First-principles data

mBEEF gives Sr2Pt4PdGa3 (P-4m2) a density of states within about 0.4 eV of the Fermi level of 0.436 states/eV per atom. HSE06 hybrid DFT gives Ge substituting for Si (Ge_Si) in C1 Sc3 Si1 (Pm-3m) (1 of 7 replaced) a density of states within about 0.4 eV of the Fermi level of 0.374 states/eV per atom. HSE06 hybrid DFT gives germanium selenide (Amm2) a density of states within about 0.4 eV of the Fermi level of 0.056 states/eV per atom. MS-PBEl gives Al substituting for Co (Al_Co) (next to 9 Co and 3 Ni) in Co3 Cu2 Ni2 (R3m) (16.7% Al-doped) a density of states within about 0.4 eV of the Fermi level of 0.769 states/eV per atom, a spin polarisation near the Fermi level of -51.63 %, a net spin moment of the cell of 10.66 μB and a largest spin moment on one atom of 1.889 μB. r²SCAN+D3(BJ) gives a neutral Sn-on-Se antisite in HfSnSe2Te2 (P-3m1) (24-atom cell) a density of states within about 0.4 eV of the Fermi level of 0.286 states/eV per atom. vdW-DF-cx predicts that Ta substituting for Zr in Zr2IrNi3Si4 (P-4m2) (1 in 8) has a density of states within about 0.4 eV of the Fermi level of 0.400 states/eV per atom. HSE06 hybrid DFT predicts that Pb substituting for Ca (Pb_Ca) in B1 Ca1 Cu1 N1 (P4/nmm) (1 of 8 replaced) has a density of states within about 0.4 eV of the Fermi level of 0.216 states/eV per atom. DFT-LDA gives Pd6Se7Cl (Pm) (far pair) a density of states within about 0.4 eV of the Fermi level of 0.565 states/eV per atom. DFT-LDA gives a neutral Si antisite on the Sn site (Si_Sn) (site 1 of 2) in Si5 Sn1 (P3m1) (36 atoms per supercell) a density of states within about 0.4 eV of the Fermi level of 0.097 states/eV per atom. rev-vdW-DF2 gives In substituting for Bi (In_Bi) in As1 Bi1 Zr2 (P63/mmc) (1 of 8 replaced) a density of states within about 0.4 eV of the Fermi level of 0.476 states/eV per atom. HSE06 hybrid DFT gives Sn substituting for Mo (Sn_Mo) in Mo1 N3 Nb1 Zr1 (P-3m1) (1 of 8 replaced) a density of states within about 0.4 eV of the Fermi level of 0.287 states/eV per atom. OFR2 predicts that Au substituting for Ir (Au_Ir) in Ir1 Nb6 Ni1 (Pm-3) (1 of 4 replaced) has a density of states within about 0.4 eV of the Fermi level of 0.979 states/eV per atom. BLYP predicts that a neutral Ir-site vacancy (V_Ir) (8-fold site) in Al8 Cu3 Ir2 Ni3 (P4mm) (32 atoms per supercell) has a density of states within about 0.4 eV of the Fermi level of 0.304 states/eV per atom. DFT (PBEsol) predicts that a neutral Sn-site vacancy (V_Sn) in Rh1 Sn1 U1 (P-62m) (27 atoms per supercell) has a density of states within about 0.4 eV of the Fermi level of 2.001 states/eV per atom, a spin polarisation near the Fermi level of 70.63 %, a net spin moment of the cell of 18.32 μB and a largest spin moment on one atom of 1.833 μB. r²SCAN+SOC gives a neutral native La interstitial (La_i) in Ir1 La1 Sr1 (P3m1) (27 atoms per supercell) a density of states within about 0.4 eV of the Fermi level of 0.640 states/eV per atom. AM05 predicts that a neutral F-site vacancy (v_F) in elpasolite Rb2NaVF6 (30 atoms per supercell) has a density of states within about 0.4 eV of the Fermi level of 0.428 states/eV per atom, a spin polarisation near the Fermi level of 100 %, a net spin moment of the cell of 7 μB and a largest spin moment on one atom of 2.288 μB. r2SCAN meta-GGA predicts that aluminum diboride (P6/mmm) has a density of states within about 0.4 eV of the Fermi level of 0.117 states/eV per atom. r²SCAN+SOC gives B1 Ta1 W1 (P4/mbm) a density of states within about 0.4 eV of the Fermi level of 0.344 states/eV per atom. HSE06 hybrid DFT predicts that Ga substituting for Zn (Ga_Zn) in Sr4 Zn1 (Pm-3m) (1 of 8 replaced) has a density of states within about 0.4 eV of the Fermi level of 1.118 states/eV per atom. DFT (PBEsol) gives B substituting for N (B_N) (site 3 of 6) in Cr1 N6 Ti1 Zr4 (P3m1) (1 of 24 replaced) a density of states within about 0.4 eV of the Fermi level of 0.322 states/eV per atom, a spin polarisation near the Fermi level of -10.57 %, a net spin moment of the cell of 7.683 μB and a largest spin moment on one atom of 1.855 μB. rVV10 predicts that Ta3W3S6SbTe5 (P31m) (close pair) has a density of states within about 0.4 eV of the Fermi level of 0.485 states/eV per atom. DFT (PBEsol) predicts that neutral O at an interstitial site (O_i) in Al2 In1 Mg1 Sr1 (Imm2) (25 atoms per supercell) has a density of states within about 0.4 eV of the Fermi level of 0.300 states/eV per atom. DFT-LDA gives Pd substituting for Rh (Pd_Rh) (site 4 of 4) in Rh1 Ru2 (P3m1) (25% Pd-doped) a density of states within about 0.4 eV of the Fermi level of 0.981 states/eV per atom. rev-vdW-DF2 gives a neutral Au-site vacancy (V_Au) (5-fold site) in Au3 Ba2 Ga4 In1 (P-4m2) (30 atoms per supercell) a density of states within about 0.4 eV of the Fermi level of 0.511 states/eV per atom.